Ta substituting for Al at the Σ5 (310)[001] symmetric tilt grain boundary in L12 Al3Sc, 0.95 solute atoms per nm² by r2SCAN → minimum Ta-Al distance 2.64 Å, minimum Ta-Sc distance 3.09 Å, additional expansion perpendicular to the boundary plane vs. the clean boundary 0.02 Å